NaBa3OsO6 (space group R-3c, no. 167); r2SCAN meta-GGA; conduction-band density-of-states effective mass: 11 mₑ; effective DOS Nc (T = 300 K): 9.4e+20 per cm³; energy difference from the first conduction band to the next with the same spin: 0.00 eV; hole effective mass: 15 mₑ; valence-band density-of-states effective mass: 19 mₑ; effective density of states at the valence band edge at room temperature: 2.1e+21 per cm³
Sr2MnTaO6 (space group P2_1/c, no. 14); r²SCAN+U; magnitude of CQ(Mn): 28.9 MHz; highest-frequency Mn NQR line: 8.64 MHz; Ta-site Vzz: -16.0 ×10²¹ V/m²; Ta-site field-gradient asymmetry parameter: 0.14; magnitude of CQ(Ta): 1227 MHz; highest-frequency Ta NQR line: 262 MHz
SrMnAsF (space group P4/nmm, no. 129); r²SCAN + spin-orbit coupling; magnetocrystalline anisotropy energy per unit volume: 0.40 MJ/m³; MCA energy: 0.19 meV per magnetic atom
Ta2V3Cr (space group R-3m, no. 166); r2SCAN meta-GGA; Ta 5d contribution to N(EF) in states per eV per Ta atom: 0.24; V 3d contribution to N(EF) in states per eV per V atom: 0.42; Cr 3d contribution to N(EF) in states per eV per Cr atom: 0.23